DFT results

When Au5 Cu9 (space group R-3m) is calculated with r2SCAN, the crystallographic density D_x is 13.25 g/cm³, the E_hull (compound itself excluded from the hull) is 111 meV/atom, the crystal binding energy relative to isolated atoms is 3.66 eV atom⁻¹ and the DOS at E_F is 0.33 per eV per atom.